Calculated properties

cubic SnAuLa [#216] by r2SCAN => density-of-states mass of conduction electrons 1.7 m_e, conduction band effective density of states N<sub>c</sub> at room temperature 5.7e+19 per cm³, energy separation to the next conduction band 1.01 eV, effective mass (holes) 0.41 m_e, m*<sub>DOS</sub>,h 1.0 m_e, 300 K effective density of valence-band states N<sub>V</sub> 2.7e+19 per cm³
orthorhombic PuCa<sub>2</sub>O<sub>4</sub> [#55] by r2SCAN => density-of-states mass of conduction electrons 20 m_e, conduction band effective density of states N<sub>c</sub> at room temperature 2.2e+21 per cm³, energy offset of the next same-spin conduction band 0.00 eV, effective mass (holes) 16 m_e, m*<sub>DOS</sub>,h 14 m_e, 300 K effective density of valence-band states N<sub>V</sub> 1.4e+21 per cm³
cubic Cm<sub>2</sub>Sn<sub>2</sub>O<sub>7</sub> [#227] by r2SCAN => density-of-states mass of conduction electrons 0.31 m_e, conduction band effective density of states N<sub>c</sub> at room temperature 4.3e+18 per cm³, energy offset of the next same-spin conduction band 1.45 eV, effective mass (holes) 2.7 m_e, m*<sub>DOS</sub>,h 4.6 m_e, 300 K effective density of valence-band states N<sub>V</sub> 2.5e+20 per cm³
cubic In<sub>2</sub>FeNaF<sub>6</sub> [#225] by r2SCAN+U => density-of-states mass of conduction electrons 34 m_e, conduction band effective density of states N<sub>c</sub> at room temperature 5e+21 per cm³, energy offset of the next same-spin conduction band 0.00 eV, effective mass (holes) 2.4 m_e, m*<sub>DOS</sub>,h 5.8 m_e, 300 K effective density of valence-band states N<sub>V</sub> 3.5e+20 per cm³